MnCdTe2 (R3m, rhombohedral), spin-unpolarized
functional: DFT-PBEsol
cell volume per atom: 27.5 Å³ per atom

Pb3STe2 (I4/mmm, tetragonal), +1.6% (001) biaxial strain
functional: DFT-PBE
cell volume per atom: 33.8 Å³ per atom

Sn2CN4 (Aea2, orthorhombic)
functional: RPBE
conduction-band effective mass: 0.60 mₑ

TiTaNbN3 (Pmm2, orthorhombic), +1% [001] uniaxial strain
functional: DFT-PBEsol
cell volume per atom: 10.3 Å³ per atom

CuGaW2O8 (C2/c, monoclinic), +2% (100) biaxial strain
functional: DFT-PBEsol
conduction-band effective mass: 1.94 mₑ

Si2GeO6 (C2), +1% uniaxial strain along [010], other dimensions held
functional: optB88-vdW
conduction-band effective mass: 0.53 mₑ

Li8TiO6 (R-3)
functional: DFT (r2SCAN)
remark: doubtful: it includes the strain energy of another functional's geometry
heat of formation: -2.39 eV/atom

ordered Hf0.5Zr0.5MoSi (Pmc21, orthorhombic), -0.8% (001) biaxial strain
functional: DFT-PBEsol
cell volume per atom: 16.2 Å³ per atom

Sc2F3Br3 (R3)
functional: vdW-DF-cx
remark: doubtful
directional harmonic mean hole mass ⟨1/m_h*⟩⁻¹: 0.943 mₑ

Sn2GeMgO4, ultrathin sheet
functional: DFT-PBEsol
lattice constant a: 4.005 Å
b lattice parameter: 7.062 Å
mean NN distance: 2.025 Å
thickness excluding van der Waals radii: 2.349 Å
shortest center-to-vertex distance in the Ge coordination polyhedron: 2.004 Å
distance from Ge to its farthest first-shell neighbor: 2.150 Å

Cu2S (Pn-3m)
functional: PET-MAD-S 1.6 (machine-learned potential)
heat of formation: -0.11 eV/atom
experiment: Cu2S (P21/c): formation enthalpy = -19 kcal/mol (crystalline, from alpha sulfur)

VHfZrNbO8 (I-4), at 6 GPa
functional: AM05
largest atomic spin magnetic moment: 1.416 μ_B

Ti5VC6 (C2/m)
functional: PET-OMat-S (machine-learned potential)
heat of formation: -0.81 eV/atom

SnO2 (P3121, trigonal)
functional: DFT-PBE
density: 4.553 g/cm³
mean NN distance: 1.963 Å
lattice constant a: 5.468 Å
cell length c: 6.369 Å
Sn-site bond length averaged over the 4 nearest neighbours: 1.967 Å
experiment: SnO2 (tetragonal, P42/mnm): density = 6950 kg/m³ (293 K)

NaBi (P4/mmm)
functional: DFT-PBE
minimum optical phonon frequency ω_min at the Γ point (imaginary modes negative): 109.2 cm⁻¹

LuTaO4 (P-4m2, tetragonal)
functional: HSE06@PBE
calculated bandgap: 4.52 eV